Calculated properties

r2SCAN gives a neutral Ba vacancy defect in InPtBa2O6 (space group Fm-3m) (30-atom host supercell) a mean outward NN displacement Δr around the defect of 0.075 angstrom and a greatest distance moved by any host atom of 0.113 angstrom.
r2SCAN predicts that a neutral Sr vacancy defect in BiZnSrSb (space group C2/m) (32-atom host supercell) has a mean outward NN displacement Δr around the defect of -0.040 angstrom and a greatest distance moved by any host atom of 0.215 angstrom.
HSE06 gives a neutral Te vacancy (site 1 of 4) in Mg3Zn5Se4Te4 (space group Pm) (32-atom cell) a mean outward NN displacement Δr around the defect of -0.269 angstrom and a greatest distance moved by any host atom of 0.965 angstrom.
r2SCAN predicts that a neutral Y vacancy defect in ZrAgYS4 (space group Imma) (28-atom host supercell) has a mean outward NN displacement Δr around the defect of 0.005 angstrom and a greatest distance moved by any host atom of 0.139 angstrom.
r2SCAN gives a neutral O vacancy defect in BiYbBa2O6 (space group R-3) (30-atom host supercell) a mean outward NN displacement Δr around the defect of 0.002 angstrom and a greatest distance moved by any host atom of 0.343 angstrom.
r2SCAN gives a neutral Ga-on-Mg antisite (next to 12 Mg) in Mg14GaSn (space group P-6m2) (32-atom cell) a mean outward NN displacement Δr around the defect of -0.033 angstrom and a greatest distance moved by any host atom of 0.071 angstrom.
r2SCAN predicts that a neutral Al vacancy defect in AlRh4Ca2Si3 (space group P-4m2) (40-atom host supercell) has a mean outward NN displacement Δr around the defect of -0.305 angstrom and a greatest distance moved by any host atom of 0.307 angstrom.
r2SCAN predicts that a neutral O vacancy in LaCu2O4 (space group I41/a) (28-atom cell) has a mean outward NN displacement Δr around the defect of 0.002 angstrom and a greatest distance moved by any host atom of 0.229 angstrom.
PBEsol predicts that a neutral Te vacancy defect (8-fold site) in cerium ditelluride (CeTe2) (space group P4/nmm) (24-atom host supercell) has a mean outward NN displacement Δr around the defect of -0.159 angstrom and a greatest distance moved by any host atom of 0.368 angstrom.
r2SCAN gives a neutral As vacancy defect (site 3 of 3) in Cu3MgBa2As4 (space group P-4m2) (30-atom host supercell) a mean outward NN displacement Δr around the defect of 0.059 angstrom and a greatest distance moved by any host atom of 0.334 angstrom.
r2SCAN gives a neutral N vacancy defect (site 6 of 8) in Al3GaIn4N8 (space group Cm) (32-atom host supercell) a mean outward NN displacement Δr around the defect of 0.075 angstrom and a greatest distance moved by any host atom of 0.634 angstrom.
r2SCAN predicts that a neutral Zr vacancy defect (site 1 of 3) in Zr3Hf4C2N5 (space group P1) (42-atom host supercell) has a mean outward NN displacement Δr around the defect of 0.075 angstrom and a greatest distance moved by any host atom of 0.106 angstrom.
HSE06 gives neutral Ge on the P site in Fr2GeP2 (space group Ibam) (30-atom host supercell) a mean outward NN displacement Δr around the defect of 0.010 angstrom and a greatest distance moved by any host atom of 0.122 angstrom.
r2SCAN gives neutral Ni on the Pt site (next to 4 Fe and 8 Pt) in Ni4Pt5Fe4 (space group P-1) (26-atom host supercell) a mean outward NN displacement Δr around the defect of -0.037 angstrom and a greatest distance moved by any host atom of 0.049 angstrom.
r2SCAN predicts that a neutral Mg-on-Sn antisite in Mg2Au4Sn (space group C2/m) (42-atom cell) has a mean outward NN displacement Δr around the defect of -0.088 angstrom and a greatest distance moved by any host atom of 0.305 angstrom.
r2SCAN gives a neutral La vacancy defect in La2CaSi2 (space group P4/mbm) (30-atom host supercell) a mean outward NN displacement Δr around the defect of 0.097 angstrom and a greatest distance moved by any host atom of 0.202 angstrom.
r2SCAN predicts that a neutral Ga vacancy defect (10-fold site) in Ga9Fe2La (space group P6/mmm) (24-atom host supercell) has a mean outward NN displacement Δr around the defect of -0.037 angstrom and a greatest distance moved by any host atom of 0.283 angstrom.
r2SCAN predicts that a neutral Cd vacancy in OsCd2C6N6 (space group P-31m) (30-atom cell) has a mean outward NN displacement Δr around the defect of 0.185 angstrom and a greatest distance moved by any host atom of 0.219 angstrom.
r2SCAN predicts that neutral Rh on the Sc site in Rh3ScC (space group Pm-3m) (35-atom host supercell) has a mean outward NN displacement Δr around the defect of 0.068 angstrom and a greatest distance moved by any host atom of 0.080 angstrom.
PBEsol predicts that neutral Ir on the Co site (site 2 of 2) in NiCo6Ir (space group P-6m2) (24-atom host supercell) has a mean outward NN displacement Δr around the defect of 0.030 angstrom and a greatest distance moved by any host atom of 0.042 angstrom.
r2SCAN gives a neutral Al vacancy defect in Al4NbZr (space group F-43m) (24-atom host supercell) a mean outward NN displacement Δr around the defect of -0.168 angstrom and a greatest distance moved by any host atom of 0.202 angstrom.
r2SCAN predicts that a neutral Sc vacancy in ScPdIn5 (space group P4/mmm) (28-atom cell) has a mean outward NN displacement Δr around the defect of -0.039 angstrom and a greatest distance moved by any host atom of 0.052 angstrom.
r²SCAN+D3(BJ) predicts that a neutral S-on-Pt antisite (site 2 of 3) in VPt3SSe7 (space group Pm) (24-atom cell) has a mean outward NN displacement Δr around the defect of 0.034 angstrom and a greatest distance moved by any host atom of 0.077 angstrom.
r²SCAN+D3(BJ) predicts that a neutral Se vacancy defect (site 3 of 7) in Ga6In2Se7S (space group P3m1) (48-atom host supercell) has a mean outward NN displacement Δr around the defect of -0.353 angstrom and a greatest distance moved by any host atom of 0.353 angstrom.
r2SCAN predicts that a neutral C vacancy (site 1 of 5) in Hf2Zr2MoC5 (space group R3m) (30-atom cell) has a mean outward NN displacement Δr around the defect of 0.098 angstrom and a greatest distance moved by any host atom of 0.111 angstrom.
PBEsol gives a neutral S vacancy defect (site 1 of 4) in SnCd4S4Se (space group Cm) (30-atom host supercell) a mean outward NN displacement Δr around the defect of -0.185 angstrom and a greatest distance moved by any host atom of 0.609 angstrom.
r2SCAN predicts that a neutral Sr vacancy (site 2 of 4) in Sr10Bi4O3 (space group I4/mmm) (34-atom cell) has a mean outward NN displacement Δr around the defect of 0.387 angstrom and a greatest distance moved by any host atom of 0.545 angstrom.
r2SCAN predicts that a neutral Rb-on-K antisite in RbK2IrH6 (space group Fm-3m) (30-atom cell) has a mean outward NN displacement Δr around the defect of 0.026 angstrom and a greatest distance moved by any host atom of 0.048 angstrom.
r2SCAN gives a neutral Pt-on-Fe antisite in FePt4Ni3 (space group I4/mmm) (32-atom cell) a mean outward NN displacement Δr around the defect of 0.039 angstrom and a greatest distance moved by any host atom of 0.061 angstrom.
r²SCAN+rVV10 gives a neutral S vacancy (site 1 of 3) in Pb4S3Se (space group P2/m) (32-atom cell) a mean outward NN displacement Δr around the defect of -0.091 angstrom and a greatest distance moved by any host atom of 0.243 angstrom.
r2SCAN gives a neutral Sr vacancy defect in PtSrBa (space group P3m1) (27-atom host supercell) a mean outward NN displacement Δr around the defect of 0.090 angstrom and a greatest distance moved by any host atom of 0.101 angstrom.
PBEsol predicts that neutral Ni on the Zr site in Ni3ZrGe2Si2 (space group Pm) (32-atom host supercell) has a mean outward NN displacement Δr around the defect of -0.102 angstrom and a greatest distance moved by any host atom of 0.921 angstrom.